| crystal | symmetry | system | theory | deformation potential E_def of the valence band [eV] |
|---|---|---|---|---|
| S1 Si1 | No. 36 | - | strained cells' levels (r2SCAN, without spin-orbit coupling) | 1.7 |
| As1 Ge1 Sc1 Te4 | No. 62 | temperature: 900, bands: hse06, carriers: holes, doping: 19 | strained cells' levels (r2SCAN, without spin-orbit coupling) | 3.4 |
| Ba1 Bi2 Mg2 | No. 164 | temperature: 900, bands: hse06, carriers: holes, doping: 19 | strained cells' levels (r2SCAN, without spin-orbit coupling) | 2.6 |
| Au3 Cu3 Ta2 Te8 | No. 160 | temperature: 600, bands: hse06, carriers: holes, doping: 19 | strained cells' levels (r2SCAN, without spin-orbit coupling) | 1.2 |